Computed values

According to r2SCAN meta-GGA, Ag$_3$BiSe$_4$ [#215] has a crystallographic density D$_x$ of 6.227 g/cm3, a mean NN distance of 2.626 Å, a cell length a of 6.094 Å and a mean distance between the bismuth site and the 4 closest atoms of 2.719 Å. According to HSE06 hybrid DFT, NaMoIn$_2$F$_6$ [#225] has a crystallographic density D$_x$ of 4.670 g/cm3, a mean NN distance of 2.282 Å, a cell length a of 8.698 Å and a mean distance between the indium site and the 12 closest atoms of 3.077 Å. At the r2SCAN meta-GGA level, Rh2ZnGe [P4/mmm] shows a crystallographic density D$_x$ of 10.52 g/cm3, a mean NN distance of 2.585 Å, a cell length a of 3.004 Å, a c of 6.014 Å and a mean distance between the germanium site and the 8 closest atoms of 2.568 Å. At the HSE06 hybrid DFT level, AcLaTl2Se3S [Pm] shows a crystallographic density D$_x$ of 6.574 g/cm3, a mean NN distance of 3.065 Å, a cell length a of 7.716 Å, a lattice parameter b of 4.450 Å, a c of 8.080 Å and a conventional unit cell angle β of 108.2 deg.